{"compound": "PbGe3(101) surface", "space_group": "P-4m2", "method": "r2SCAN", "surface energy σ [J/m2]": 0.6}
{"compound": "MnCo2Al4", "space_group": "P4/mmm", "system": "(113) surface", "method": "r2SCAN", "surface energy σ [J/m2]": 2.0}
{"compound": "AlNdCaO4(110) surface", "space_group": "I4mm", "method": "r2SCAN+U", "surface energy σ [J/m2]": 1.5}
{"compound": "CaBe2Ge2-type Ir2GdSi2(111) surface", "method": "r2SCAN+rVV10", "surface energy σ [J/m2]": 2.1}
{"compound": "Sc3ReO", "space_group": "C2/m", "system": "(001) surface", "method": "r2SCAN", "surface energy σ [J/m2]": 1.3}
{"compound": "ReTi2B2(111) surface", "space_group": "P4/mbm", "method": "r2SCAN", "surface energy σ [J/m2]": 3.6}
{"compound": "Sc3BiTe2(105) surface", "space_group": "Immm", "method": "r2SCAN+rVV10", "surface energy σ [J/m2]": 0.7}
{"compound": "BiIn2Te3", "space_group": "Immm", "system": "(103) surface", "method": "r2SCAN+rVV10", "surface energy σ [J/m2]": 0.4}